According to PBEsol on r2SCAN+rVV10 geometries, a free-standing (101) slab of polar orthorhombic (Pca21) ZrO2 with 8 cation layers (polar axis c, with 2 × (O replaced by 2 F) on each face per 37 Å² cell) (remark: not checked against measurements; includes the effect of the field from its faces' net charge; the bare film is only metastable; it may have no barrier to the lower form; only metastable) has a reaction energy ΔEr of the pristine film with HF, releasing H2O, per O replaced by 2 F (negative if favourable) of -2.302 eV.
At the PBEsol on r2SCAN+rVV10 geometries level, a freestanding HfO2 membrane with (100) faces and 6 cation layers, derived from the antipolar orthorhombic Pbca polymorph (indexed on a 10.0 × 5.2 × 5.0 Å cell, with 1 × (O replaced by NH) on each face per 26 Å² cell) (remark: not checked against measurements; the bare film is only metastable) shows an E_sub per O replaced by NH (referenced to the clean slab, NH3 consumed, H2O formed, negative if favored) of 1.170 eV.
At the HSE06 on r2SCAN+rVV10 geometries level, a free-standing (101) slab of polar orthorhombic (Pca21) Hf0.5Zr0.5O2 with 8 cation layers (polar axis c, Hf and Zr in alternate planes, at +1.5% biaxial strain, with 1 × (OH⁻ added on the positive face and H⁺ added on the negative face) per 38 Å² cell) (remark: not checked against measurements; the bare film is only metastable) shows a ΔE per surface charge pair added by H2O uptake, vs. the bare slab (negative if favorable) of -2.501 eV.